Simulation summary

DFT-r2SCAN gives the Au1 Nb2 Sn1 (101) surface (space group I4/mmm, No. 139) (terminated by a half layer of Sn, with Nb beneath) a WF of 4.1 eV.